Calculated properties

With DD-PBE0 on HSE06 geometries, we obtain for Mn on Ga's site next to interstitial Li in wurtzite GaN (P63mc) (charge 0, spin 5/2, about Cs symmetry, nucleus: N with 1 Li at 1.94 Å, 3 Ga at 1.94 to 1.95 Å and 1 Mn at 2.15 Å, 2.15 Å from the atom with the most spin) an isotropic ¹⁴N hyperfine coupling a of 2.72 MHz, an axial ¹⁴N hyperfine coupling b (A∥ = a + 2b) of 0.41 MHz, a quadrupole coupling eQVzz/h of ¹⁴N of -1.32 MHz and a net spin on the atom (in its Voronoi cell) of 0.063 electrons.